We ran DFT-PBEsol on a neutral C vacancy (site 2 of 2) in Hf5C3Si2 (space group C2/m) (30-atom cell, from the pure elements) and found that its energy of formation is 3.34 eV. When the (11-20) surface of RuCu (space group P-6m2) (7.8 Å film) is calculated with DFT-r2SCAN, the average nearest-neighbor distance is 2.488 Å, the slab thickness between the outermost nuclei is 6.231 Å and the smallest interatomic separation is 2.463 Å. When WCo$_4$Al (space group P-3m1) is calculated with DFT-PBEsol, the lowest optical phonon frequency at Γ (imaginary shown as negative) is 57.54 1/cm. When V$_{Ag}$[0] (site 2 of 3) in Ag$_5$F$_6$ (space group C2/m) (supercell of 33 atoms, under silver-rich conditions) is calculated with DFT-PBEsol, the energy of formation is 0.18 eV.